First-principles data

Au5ZnIn (space group Cmcm)
functional: DFT-r2SCAN
nearest neighbours (Au–Zn): 2.64 Å
nearest neighbours (Au–In): 2.72 Å

Cs3TbTe6Tm2 (space group #12)
functional: r2SCAN+rVV10
nearest neighbours (Tm–Te): 3.06 Å
nearest neighbours (Tb–Te): 3.10 Å
nearest neighbours (Cs–Te): 3.75 Å

Al9Ir4Sc11 (space group #65)
functional: DFT-r2SCAN
nearest neighbours (Sc–Ir): 2.61 Å
nearest neighbours (Ir–Al): 2.73 Å
nearest neighbours (Sc–Al): 2.93 Å

In4PSb3 (space group #25)
functional: r2SCAN+rVV10
nearest neighbours (In–P): 2.57 Å
nearest neighbours (In–Sb): 2.79 Å

As4EuMg5 (space group #164)
functional: DFT-r2SCAN
nearest neighbours (Mg–As): 2.63 Å
nearest neighbours (Eu–As): 3.13 Å

Ir3NiSc2 (space group #166)
functional: DFT-r2SCAN
nearest neighbours (Ni–Ir): 2.49 Å
nearest neighbours (Sc–Ir): 2.89 Å

Br5SnTlZn (space group #15)
functional: r2SCAN+rVV10
nearest neighbours (Zn–Br): 2.41 Å
nearest neighbours (Sn–Br): 2.85 Å
nearest neighbours (Tl–Br): 3.19 Å

CsO8P2Pu (space group #147)
functional: DFT-r2SCAN
nearest neighbours (P–O): 1.48 Å
nearest neighbours (Pu–O): 2.14 Å
nearest neighbours (Cs–O): 3.20 Å

CoCO3 (space group Pnma)
functional: r2SCAN+U
nearest neighbours (C–O): 1.27 Å
nearest neighbours (Co–O): 2.07 Å

Ag2Al5 (space group #12)
functional: DFT-r2SCAN
nearest neighbours (Ag–Al): 2.79 Å
nearest neighbours (Al–Al): 2.81 Å

Br6INa3 (space group #14)
functional: r2SCAN+rVV10
nearest neighbours (I–Br): 2.69 Å
nearest neighbours (Na–Br): 2.89 Å

MgRh4Sc2Zn (space group #166)
functional: DFT-r2SCAN
nearest neighbours (Sc–Rh): 2.64 Å
nearest neighbours (Rh–Zn): 2.67 Å
nearest neighbours (Mg–Rh): 2.71 Å